DFT results

wurtzite BeTe
functional: r2SCAN+rVV10
volume: 23 Å³/atom